{"formula": "Al3Ga3As2Sb4", "sg": "No. 6", "case": "(1,1) superlattice", "xc": "revPBE+D3(BJ)", "remark": "doubtful: it includes the strain energy of another functional's geometry", "formation energy from the elements [eV atom⁻¹]": -0.09}
{"formula": "PtNiSiGe", "sg": "Pm", "case": "1 + 1 superlattice", "xc": "LDA", "formation energy from the elements [eV atom⁻¹]": -0.53}
{"formula": "TiTaSiGe", "sg": "Pmm2", "xc": "PET-OMat-S (machine-learned potential)", "formation energy from the elements [eV atom⁻¹]": -0.32}
{"formula": "ZrMoN2", "sg": "No. 187", "xc": "GGA-PBE", "formation energy from the elements [eV atom⁻¹]": -0.91}
{"formula": "CoNiGeSi", "sg": "Pmn21", "case": "2 + 2 superlattice", "xc": "PET-OMat-S (machine-learned potential)", "formation energy from the elements [eV atom⁻¹]": -0.37}
{"formula": "BaSrTiRuO6", "sg": "P4/mmm", "case": "2 + 2 superlattice", "xc": "LDA", "remark": "doubtful: it includes the strain energy of another functional's geometry", "formation energy from the elements [eV atom⁻¹]": -2.99}
{"formula": "CsSnBr2Cl", "sg": "P4/mmm", "xc": "PET-OMat-S (machine-learned potential)", "formation energy from the elements [eV atom⁻¹]": -1.45}
{"formula": "MgSnO3", "sg": "No. 8", "xc": "GGA-PBE", "remark": "doubtful: it includes the strain energy of another functional's geometry", "formation energy from the elements [eV atom⁻¹]": -1.93}
{"formula": "ZrSnSe2S2", "sg": "No. 35", "case": "(4,4) superlattice", "xc": "GGA-PBEsol", "formation energy from the elements [eV atom⁻¹]": -0.78}
{"formula": "TaSF2", "sg": "P4/mmm", "xc": "PET-MAD-S 1.6 (machine-learned potential)", "formation energy from the elements [eV atom⁻¹]": -2.21}
{"formula": "wurtzite ZnSe", "sg": "No. 186", "xc": "LDA", "formation energy from the elements [eV atom⁻¹]": -0.65, "lab value": "ZnSe (F-43m): formation enthalpy = -163 kJ/mol (298 K)"}
{"formula": "Nb2AsP", "sg": "No. 44", "xc": "MACE-MPA-0 (machine-learned potential)", "formation energy from the elements [eV atom⁻¹]": -0.81}